Simulation summary

| crystal | system | functional | remark | log10 of the net rate per site in s⁻¹ at 150 °C, ignoring competing reactions | log10 of the net rate per site in s⁻¹ at 250 °C, ignoring competing reactions | log10 of the net rate per site in s⁻¹ at 350 °C, ignoring competing reactions |
|---|---|---|---|---|---|---|
| a-SiO₂ (4.1 OH/nm²) | reaction [CHO2]* + HfCp(NMe2)3 → NMe2* + [CHO2]Hf(C5H5)(NMe2)2 (HfCp(NMe2)3 = (cyclopentadienyl)tris(dimethylamido)hafnium) at a full inhibitor layer of HCOOH (bound by HCOOH + OH* → CHO2* + H2O; 4.1 per nm²), less one molecule per cell,, 10 Pa gas pressure, 1.45 nm² cell | transition-state theory on ωB97M-V//r²SCAN+rVV10 | not checked against measurements; from a constrained structure, not a true saddle; one patch of a glass that a learned potential made; the separated products may be too high; the slab has a lower form; with estimated vibrations | -0.8 | -1.6 | -2.1 |